First-principles data

[r2SCAN meta-GGA] La1 N4 Rb2 Re1 (I-4) (remark: doubtful): hole effective mass mh* harmonically averaged over directions = 2.526 m_e
[TASK] Au1 F6 Rb2 Rh1 (Fm-3m) (remark: doubtful): hole effective mass mh* harmonically averaged over directions = 4.286 m_e
[HSE06 hybrid DFT] Al1 In4 P4 Sb1 (Imm2), external pressure of 4 GPa: calculated smallest direct gap = 1.300 eV, optical transition energy (median) = 4.870 eV
[r²SCAN0] In1 K1 S2 (C2): calculated Eg = 4.33 eV
[rSCAN] Ba1 K2 Se4 Si1 (I-42m): average electron effective mass = 0.31 m_e
[r2SCAN meta-GGA] BaTi2O5 (Pnma): longest Ba bond length in the first coordination shell = 3.085 Å
[PBEsol+D3] B2 SrO, external pressure of 5 GPa: average electron effective mass = 0.45 m_e [observed: SrO (Fm-3m) at ambient pressure: electron mass = 0.77 m_e (polaron, Hall mobility)]
[PET-OMat-S (machine-learned potential)] Au1 Zn5 (P-62m): ΔHf = -0.11 eV/atom
[DFT (PBEsol)] Na3 O4 W1 (I-42m): V/N = 15.5 Å³ per atom
[DFT (PBEsol)] K2 Pd1 Te2 (Cmc2_1): calculated smallest direct gap = 1.172 eV
[PET-OMat-S (machine-learned potential)] Al3 As4 B2 Sb1 (Imm2): ΔHf = -0.03 eV/atom
[PET-MAD-S 1.6 (machine-learned potential)] Ru2Ni3Al3Si2 (Amm2), +2% biaxial strain in the (001) plane: energy relative to the unstrained structure = 10.30 meV per atom, mean in-plane normal stress in the tension-positive convention = 6.531 GPa